1. Ga4Sb3As (space group I-42m): G0W0@r2SCAN (with r2SCAN's spin-orbit coupling added) calculated direct QP gap (G₀W₀+SOC) 0.65 eV, lowest direct bandgap relative to the fundamental bandgap (one-shot GW with spin-orbit interaction) 0.00 eV